Computed values

* Bi2TeI in R-3m, -1.6% biaxial strain in the (0001) plane: LDA energy difference ΔE with respect to the unstrained lattice 2.952 meV/atom, average in-plane normal stress (+ tensile, − compressive) -0.864 GPa